Calculated properties

amorphous InGaZnO4, O atom (bonded to 3 In at 2.05 to 2.15 Å), defect-free, quenched sample 4
functional: r2SCAN
remark: such values missed their lab check; a learned potential made the glass
quadrupole coupling C_Q of ¹⁷O: 4.75 MHz
field-gradient asymmetry η: 0.27